compound & space group & case & method & result \\
\hline
Nb-Fe-Al compound NbFe$_{8}$Al$_{3}$ & P3m1, No. 156 & cadmium incorporated on the aluminum sublattice (Cd$_{\mathrm{Al}}$) (next to 3 Al, 12 Fe and 1 Nb), 1 of 9 replaced & r2SCAN & length of lattice vector a 4.820 angstrom; c-axis lattice parameter 7.811 angstrom; avg. dopant–NN distance (16 neighbors) 2.872 angstrom; volumetric strain based on volume per atom 1.304 % \\
K2SiH6 & P-3m1 & (11-20) surface, 10.6 Å film & HSE06 & valence band maximum below the vacuum level 4.39 eV \\